First-principles data

Task: estimate the r2SCAN+rVV10 result for the reaction Si-N + NH3 → Si-NH2 + H-N of one molecule with one Si-N bond in hydrogenated amorphous silicon nitride (SiN:H) with 20% H (modelled as Si44N62H26) (at one 1.78 Å bond picked for a low transition state, with the attacked Si bonded to 1 H and 3 N, and the leaving N to 3 Si at angles of 107° and 120° to the bond, in the product) (remark: the glass is a bond-switching model).
Answer: distance between the attacked Si and the leaving N 3.34 Å, distance between the attacked Si and the N of the molecule 1.73 Å, distance between the N of the molecule and the transferred H 2.48 Å and distance between the leaving N and the transferred H 1.01 Å

Q: What does r2SCAN+rVV10 give for the reaction Si-N + H2O → Si-OH + H-N of one molecule with one Si-N bond in non-crystalline Hf2Si2O5N2 (at one 1.69 Å bond picked as typical, with the attacked Si bonded to 3 O and 1 N, and the leaving N to 2 Si and 1 Hf at angles of 121° and 139° to the bond, in the product) (remark: a learned potential made the glass; other bonds change too; the attacked bond doesn't fully break)?
A: The distance between the attacked Si and the leaving N is 1.80 Å, the distance between the attacked Si and the O of the molecule is 1.75 Å, the distance between the O of the molecule and the transferred H is 3.23 Å and the distance between the leaving N and the transferred H is 1.04 Å.

Q: What does r2SCAN+rVV10 give for the reaction Si-N + H2O → Si-OH + H-N of one molecule with one Si-N bond in non-crystalline Si2N2O (at one 1.75 Å bond picked as typical, with the attacked Si bonded to 4 N, and the leaving N to 3 Si at angles of 109° and 121° to the bond, with the molecule beside it, before it reacts) (remark: a learned potential made the glass)?
A: The distance between the attacked Si and the leaving N is 1.75 Å, the distance between the attacked Si and the O of the molecule is 3.92 Å, the distance between the O of the molecule and the transferred H is 0.97 Å and the distance between the leaving N and the transferred H is 3.14 Å.

Q: What does r2SCAN+rVV10 give for the reaction Si-N + CH3OH → Si-OCH3 + H-N of one molecule with one Si-N bond in hydrogenated a-SiCN containing 39 atom % H (Si36N22C28H54 supercell) (at one 1.76 Å bond picked as typical, with the attacked Si bonded to 4 N, and the leaving N to 1 H and 2 Si at angles of 112° and 113° to the bond, in the product) (remark: the glass is a bond-switching model; other bonds change too)?
A: The distance between the attacked Si and the leaving N is 4.17 Å, the distance between the attacked Si and the O of the molecule is 1.72 Å, the distance between the O of the molecule and the transferred H is 2.46 Å and the distance between the leaving N and the transferred H is 1.01 Å.

Task: estimate the r2SCAN+rVV10 result for the reaction Si-N + H2O → Si-OH + H-N of one molecule with one Si-N bond in hydrogenated a-SiCN containing 21 atom % H (Si46N32C26H28 supercell) (at one 1.79 Å bond picked for a low transition state and for a low product, with the attacked Si bonded to 1 H and 3 N, and the leaving N to 3 Si at angles of 89° and 120° to the bond, with the molecule beside it, before it reacts) (remark: the glass is a bond-switching model).
Answer: distance between the attacked Si and the leaving N 1.79 Å, distance between the attacked Si and the O of the molecule 3.77 Å, distance between the O of the molecule and the transferred H 0.97 Å and distance between the leaving N and the transferred H 3.36 Å